According to r2SCAN+D3(BJ), LiNbO3-type zinc metagermanate (R3c, no. 161) (uniaxial strain ε = +2% along [11-20]) has a calculated band gap of 2.3 eV.